Simulation summary

GGA-PBEsol gives Sc:ZrO$_{2}$ in the antipolar Pbca phase, 12.5 cation% Sc, with compensating V_O on 3.12% of O sites (lattice-matched to the polar phase's (111) plane under -2% biaxial strain, own minimum-energy orientation, cation disorder from a single Zr$_{28}$Sc$_{4}$O$_{62}$ SQS) (remark: not checked against measurements) a shortest edge length of the pseudo-cubic unit cell of 4.987 Å, a pseudocubic lattice parameter b$_{pc}$, with a$_{pc}$ ≤ b$_{pc}$ ≤ c$_{pc}$ of 5.062 Å and a largest pseudocubic lattice parameter of 5.183 Å.
DFT-LDA predicts that non-polar orthorhombic (Pbcn) Hf0.5Zr0.5O2 with Sn on 6.25% of the cation sites (clamped to the polar phase's (001) plane at 0% biaxial strain, in its own lowest orientation, one quasi-random Hf15Zr15Sn2O64 cell) (remark: not checked against measurements) has a shortest edge length of the pseudo-cubic unit cell of 4.996 Å, a pseudocubic lattice parameter b$_{pc}$, with a$_{pc}$ ≤ b$_{pc}$ ≤ c$_{pc}$ of 5.201 Å and a largest pseudocubic lattice parameter of 5.521 Å.
DFT-LDA gives Ga:ZrO$_{2}$ in the antipolar Pbca phase, 12.5 cation% Ga, with compensating V_O on 3.12% of O sites (lattice-matched to the polar phase's (001) plane under -2% biaxial strain, own minimum-energy orientation, cation disorder from a single Zr$_{28}$Ga$_{4}$O$_{62}$ SQS) (remark: not checked against measurements) a shortest edge length of the pseudo-cubic unit cell of 4.902 Å, a pseudocubic lattice parameter b$_{pc}$, with a$_{pc}$ ≤ b$_{pc}$ ≤ c$_{pc}$ of 5.087 Å and a largest pseudocubic lattice parameter of 5.167 Å.
DFT-LDA gives Mg/Mo co-substituted HfO$_{2}$ (monoclinic, P21/c) with cation fractions of 3.12% and 3.12%, respectively (relaxed lattice parameters and positions (zero stress), one Hf$_{30}$MgMoO$_{64}$ SQS, no configurational averaging) (remark: not checked against measurements) a shortest edge length of the pseudo-cubic unit cell of 5.040 Å, a pseudocubic lattice parameter b$_{pc}$, with a$_{pc}$ ≤ b$_{pc}$ ≤ c$_{pc}$ of 5.130 Å and a largest pseudocubic lattice parameter of 5.207 Å.